Calculated properties

| compound | space group | system | functional | distance from the Co atom to its nearest neighbour, N (charge -1) [Å] | displacement of the Co atom from the lattice site (charge -1) [Å] | distance from the Co atom to its nearest neighbour, N (charge -2) [Å] | displacement of the Co atom from the lattice site (charge -2) [Å] |
|---|---|---|---|---|---|---|---|
| monoclinic Al₇BN₈ | Cm | cobalt substituting for aluminum, chemically ordered alloy, 4b site, 4 N neighbors, mean bond length 1.90 Å | HSE | 1.97 | 0.04 | 2.02 | 0.29 |